Crystal  Symmetry  System  Method  Remark  Result
alpha-aluminum(III) oxide  -  Pd substituting for Al (Pd_Al), charge 0, spin 1/2, about C1 symmetry, nucleus: O with 3 Al at 1.87 to 2.02 Å and 1 Pd at 2.01 Å, 2.01 Å from the atom with the most spin, mean of 3 alike  r²SCAN on HSE06 geometries  in a test radical the isotropic part was over 25% off the all-electron value  Fermi contact hyperfine coupling a_iso of ¹⁷O -18.5 MHz; uniaxial hyperfine constant b of the oxygen-17 nucleus (A∥ = a + 2b) -4.30 MHz
monoclinic hafnium(IV) oxide  -  W substituting for Hf complexed with Si substituting for Hf (W_Hf–Si_Hf), charge -1, spin 1/2, about C1 symmetry, nucleus: O with 1 W at 2.06 Å and 2 Hf at 2.09 to 2.14 Å, 2.06 Å from the atom with the most spin  DD-PBE0 on HSE06 geometries  may be spin-contaminated  Fermi contact hyperfine coupling a_iso of ¹⁷O 51.0 MHz; uniaxial hyperfine constant b of the oxygen-17 nucleus (A∥ = a + 2b) 6.52 MHz; ¹⁷O quadrupolar coupling constant C_Q -2.17 MHz; Voronoi spin population of the atom 0.018 electrons
monoclinic zirconium(IV) oxide  #14  C substituting for O complexed with Al substituting for Zr (C_O–Al_Zr), charge +2, spin 1/2, on the O site with 3 Zr at a mean 2.09 Å, about C1 symmetry, nucleus: O with 1 C at 1.34 Å and 2 Zr at 2.10 to 2.36 Å, 1.34 Å from the atom with the most spin  r²SCAN on HSE06 geometries  in a test radical the isotropic part was over 25% off the all-electron value  Fermi contact hyperfine coupling a_iso of ¹⁷O -19.3 MHz; uniaxial hyperfine constant b of the oxygen-17 nucleus (A∥ = a + 2b) -17.4 MHz